## Sr2TiRuO6 in Fm-3m
SevenNet-0 (machine-learned potential) results
bulk modulus K: 156 GPa